Computed values

formula	space group	system	method	remark	result
bare (001) face of tetragonal W2N adopting the β-Mo2N structure	-	ordered monolayer of the amine C8H19N (R-NH2 → RNH2*, R = octyl), Γ = 3.64 molecules nm⁻², 2/cell	BEEF-vdW on rev-vdW-DF2 geometries	not checked against measurements	work function Φ of the uncoated substrate 4.18 eV
aqueous cleavage of the Si-O bond of Si(OH)3-OB(OH)2 (a cluster model of borosilicate glass) by HO2⁻ (keeping its O-O bond)	-	explicit solvation by 3 further H2O, 1 mol dm⁻³ etchant, by an associative mechanism	PBE0-D3(BJ)/SMD//B3LYP-D4	this method missed its lab check	Gibbs free energy of association of the separated reactants into the reactant complex at 25 °C -25.5 kJ mol⁻¹; free energy of the Si–O bond-forming transition state TS1 relative to the isolated reactants at 25 °C 14.3 kJ mol⁻¹; ΔG(INT) vs. separated reactants (adduct, 25 °C) -0.9 kJ mol⁻¹; Gibbs free energy of TS2 (Si–O bond cleavage with H transfer) relative to the separated reactants at 25 °C 34.5 kJ mol⁻¹; Gibbs energy ΔG of the post-reactive complex relative to the reactants at infinite separation (25 °C) -2.8 kJ mol⁻¹
cubic Y2O3	#206	Ge incorporated on the Y sublattice complexed with Ge incorporated on the Y sublattice, charge 0, on the Y site with 6 O at 2.25 to 2.33 Å and the Y site with 6 O at 2.28 Å, atom: Ge with 4 O at 1.77 to 1.82 Å, part of the defect	r²SCAN	-	Ge Bader charge q (ground state) 2.39 e
the reaction HCOOH* → HCOO* + H* on Mo(110) precovered with 2.3 (EtCp) per nm²	-	1.75 nm² cell	RPBE//rev-vdW-DF2	-	reaction barrier measured from the adsorbed reactant 0.43 eV; reverse activation barrier from the separately adsorbed products 1.07 eV
(101) face of α-cristobalite (SiO2) bearing 4.9 single silanols (≡Si–OH) per square nanometre	-	reaction Ge-O-H* + SiH(NMe2)3 → Ge-O-SiH(NMe2)2* + HNMe2 (next cycle's ligand exchange; following O-H* + GeCl4 → O-GeCl3* + HCl and then O-GeCl3* + H2O → O-GeCl2(OH)* + HCl and then O-GeCl2(OH)* + H2O → O-GeCl(OH)2* + HCl and then O-GeCl(OH)2* + H2O → O-Ge(OH)3* + HCl; the grafted Ge is bonded to one O of the surface), 1.63 nm² supercell	HSE06-D3(BJ)//r2SCAN+rVV10	-	computed thin-slab band gap including surface states before the reaction 7.57 eV; position of the slab's highest filled level on the vacuum scale prior to the reaction step -9.00 eV; E_LUMO − E_vac of the slab before reaction -1.44 eV; computed band gap of the thin slab after the reaction step (surface states included, any gas-phase product removed) 5.05 eV; E_HOMO − E_vac of the slab after the reaction step with any gaseous product removed -6.21 eV; vacuum-referenced LUMO level of the slab after the step and desorption of any gaseous product -1.17 eV
B1 MgO	-	Na incorporated on the Mg sublattice complexed with Li incorporated on the Mg sublattice, charge 0, spin 1, about C2v symmetry, nucleus: Na with 6 O at 2.20 to 2.27 Å, part of the defect, 2.27 Å from the atom with the most spin	r2SCAN on HSE06 geometries	HSE06, which gave the structure, may spread the hole too far; the isotropic part lacks core polarization	²³Na isotropic hyperfine coupling constant -4.10 MHz; ²³Na axial hyperfine parameter b (with A∥ = a + 2b) -0.61 MHz
the aqueous equilibrium [Sn(NO3)(H2O)3]⁺ ⇌ [Sn(NO3)(OH)(H2O)] + H2O + H⁺	-	ligand, in any protonation state: nitrate	DLPNO-CCSD(T)/CBS//B3LYP-D4 plus ωB97M-V/SMD solvation with no outer waters and a literature proton hydration energy	the same calculation in ωB97M-V/SMD missed its lab check; the method's mean absolute error on like measurements is 4.4 log units	acid dissociation constant (pKa) at 25 °C -0.7
bare Ta(110) surface	-	surface Ta atom (bonded to 10 Ta, and to 2 Cl of the adsorbate; 0.1 Å above the adsorbate-free surface's top heavy atom) beside reacted Si2Cl6 (split into ClSi (on Ta), 5 × Cl (on Ta) and Si (on Ta)), adsorbed at a surface density of 0.81 × 10¹⁴ per cm²	PBEsol ΔSCF on r2SCAN+rVV10 geometries	its lab check passed, but had no case like this; other products may be lower	Ta 4f7/2 binding energy (referenced to the Fermi level, calibrated to one measured line) 22.16 eV; Ta 4f7/2 chemical shift referenced to the substrate's own Ta 4f7/2 line 0.59 eV
amorphous Ga-Zn-O with Ga:Zn = 1:2	-	O atom (bonded to 3 Ga and 1 Zn; to 3 Ga without the defect; 2.90 Å from the defect) at an O vacancy holding one H (charge +1; as H on metal; the missing O was bonded to 1 Ga and 2 Zn; nearest metals Ga at 1.7 Å, Zn at 2.0 Å, Zn at 2.1 Å, Ga at 3.0 Å and Zn at 3.4 Å)	r²SCAN	such values missed their lab check; a learned potential made the glass	oxygen-17 quadrupolar coupling C_Q 2.53 MHz; η (EFG) 0.58
GaInZnO4	#160	Co incorporated on the Zn sublattice, ordered host lattice, charge-neutral defect, N↑ − N↓ = 3	r²SCAN	-	on-site IFC of Co (softest axis) 10.9 eV/Å²; middle eigenvalue of the on-site force-constant matrix of Co 11.9 eV/Å²; Co self-force constant along the stiffest principal axis 11.9 eV/Å²
rutile GeO2	#136	Ir incorporated on the Ge sublattice, energetically preferred configuration in each charge state	r²SCAN	not checked against measurements	relaxation volume of the defect with charge 0 4.8 Å3
wurtzite AlN	#186	Si incorporated on the Al sublattice complexed with Si incorporated on the Al sublattice, charge 0, C1 but nearly Cs symmetry, atom: the defect's Si with the longer distance to its nearest N, with 3 N and 2 Al as neighbours	r²SCAN	-	maximum eigenvalue of the atom's 3×3 on-site Hessian block (all other atoms frozen) 31.6 eV/Å²; middle eigenvalue of the on-site force-constant matrix with all other atoms held fixed 29.6 eV/Å²; self-force constant along the softest principal axis with the rest of the lattice frozen 18.6 eV/Å²
Zn and Hf co-doped wurtzite Al0.67Sc0.33N (8.33% and 8.33% of cation sites, respectively)	-	no applied stress, one quasirandom Al24Sc16Hf4Zn4N48 supercell, lowest-energy route found for polarity inversion of 48 f.u., path unconstrained	r²SCAN	not checked against measurements	switching barrier Eb 45.8 meV per formula unit
MoO2Cl2 adsorbate on the clean (110) surface of copper	-	not dissociated, surface concentration 0.93E14 cm-2	rev-vdW-DF2	the same calculation in r2SCAN+rVV10 missed its lab check; partly dissociated, with a bond stretched by over 18%; at best metastable, as a reacted form is lower in r2SCAN+rVV10	adsorbate binding energy Eb (more negative = stronger binding) -2.12 eV
gaseous SiCl3(OiPr)	-	name: trichloro(isopropoxy)silane	G0W0@ωB97X-D3(BJ)//ωB97X-D3(BJ)	not checked against measurements	electron binding energy of occupied level 16, numbered downward from the highest with degenerate levels taken together 20.2 eV; electron binding energy of occupied level 17, numbered downward from the highest with degenerate levels taken together 22.9 eV; electron binding energy of occupied level 18, numbered downward from the highest with degenerate levels taken together 25.2 eV; electron binding energy of occupied level 19, numbered downward from the highest with degenerate levels taken together 25.5 eV; electron binding energy of occupied level 20, numbered downward from the highest with degenerate levels taken together 26.4 eV; electron binding energy of occupied level 21, numbered downward from the highest with degenerate levels taken together 31.9 eV
AlRh	#221	Ag diffusion by exchange with a vacancy, Rh-site substitutional–vacancy pair, vacancy also on the Rh site	PBEsol on r2SCAN geometries	the same calculation in r2SCAN missed its lab check; an upper bound	diffusion activation energy at constant vacancy concentration 3.29 eV
glassy SiO_x at x = 1.75 (Si40O70 structural model)	-	reaction Si-Si + H2 → Si-H + H-Si of one molecule with one Si-Si bond, d(Si–Si) = 2.37 Å, bond selected for a low-lying TS and product, attacked Si bonded to 3 O + 1 Si, leaving Si bonded to 3 O + 1 Si, angles 107°, 110°, 112° to the bond	rev-vdW-DF2 on r2SCAN+rVV10 geometries	barely checked against measurements; the glass is a bond-switching model; other bonds change too; probably about 0.2 eV too low, to judge by coupled cluster on molecules	transition-state energy relative to the gas-phase molecule and pristine glass 2.35 eV; E_act with respect to the molecule's most favorable state next to the bond 2.46 eV
ScBr3* → ScBr2* + Br* on H-precovered Al/Sc-terminated Al3Sc(111) (10.3 H/nm²)	-	surface cell area 1.16 nm²	harmonic transition-state theory on RPBE//rev-vdW-DF2	the barrier may be too high, as the path starts above the reactants' lowest state; no saddle was found on the path; may be too fast, as any rise to the separated fragments isn't counted	log10 k_fwd (s⁻¹) at 200 °C 2.7; log10 k_fwd (s⁻¹) at 300 °C 4.6; log10 k_fwd (s⁻¹) at 400 °C 6.0; log10 of the unblocked reaction probability per gas-surface encounter at 300 °C (no blocking by the layer) -2.2
reaction Ti(N(CH3)2)4* → Ti(CH3NCH2)(N(CH3)2)3* + H* on Si-terminated C54-TiSi2(111) precovered with 5.5 I per nm²	-	surface cell area 1.82 nm²	r2SCAN+rVV10//rev-vdW-DF2	the same calculation in rev-vdW-DF2 missed its lab check on clean surfaces' barriers; the barrier may be too high, as the path starts above the reactants' lowest state; any barrier to entering the layer is left out	transition-state energy relative to the gas-phase reactant -0.13 eV
ZB GaAs	-	Mo interstitial, in the energetically most favorable arrangement on its migration route	GGA-PBEsol	the same calculation in r2SCAN missed its lab check	relaxation volume in charge state +2 with the Fermi level at the valence band maximum 11.6 Å3; ΔV_rel (q = +2, EF = EC) 45.8 Å3
polar o-ZrO2 (Pca21) with 12.5% Al on the cation sublattice in adjacent-site clusters and 3.12% compensating vacancies on the O sublattice	-	stress-free Zr28Al4O62 cell, monodomain, 1 = long axis, 3 = polarization direction with fluorite as the nonpolar reference	GGA-PBEsol	not checked against measurements; uncertain, as one strain is very soft	piezoelectric strain coefficient d33 -5.1 pm/V; piezoelectric strain coefficient d31 -4.2 pm/V; piezoelectric strain coefficient d32 -4.8 pm/V; piezoelectric strain coefficient d15 -2.8 pm/V; piezoelectric strain coefficient d24 6.3 pm/V
monoclinic ZrO2	-	In incorporated on the Zr sublattice, q = 0, S = 1/2, approximately C1 symmetry	PBEsol on HSE06 geometries	a lower, rearranged state exists	total indium spin population 0.00 electrons; total oxygen spin population 1.03 electrons; total zirconium spin population -0.03 electrons
H3O⁺-assisted hydrolysis of Si(CH3)(OH)2–OSiH3 (a cluster mimicking low-k organosilica) at the Si–O bond in water	-	explicit solvation by 2 further H2O, 1 mol dm⁻³ etchant, by an associative mechanism	PBE0-D3(BJ)/SMD//B3LYP-D4	this method missed its lab check; probably too high, as the hydronium must stay beside the bond	overall free-energy barrier ΔG‡ (25 °C, largest climb from the reactants or any earlier minimum) 88.5 kJ mol⁻¹; log10 k (Eyring, per bond, k in s⁻¹, 25 °C, 1 M etchant) -2.7
O-site C near the a-Al2O3/a-In3GaZn2O8 interface	-	0.3 angstroms inside the Al2O3 (amorphous) from interface 1	r²SCAN	one site in one model; a metastable level in HSE06; the same calculation in HSE06 missed its lab check	-1/-2 trap level above the valence band edge of amorphous In3GaZn2O8 0.99 eV